Simulation summary

Formula, System, Method, Remark, Shortest Mo-Ru distance [Å], Shortest Mo-Al distance [Å], Shortest Mo-Mo distance [Å], Bader charge of the Mo solute [e], "Expansion normal to the boundary, relative to the clean one [Å]"
Mo_Al at the Σ5(310)[001] STGB in RuAl (CsCl structure), number of solute atoms per unit GB area = 3.55 nm⁻², DFT (r2SCAN), the solute's site lies off the boundary plane, 2.56, 2.87, 2.98, 0.85, 0.11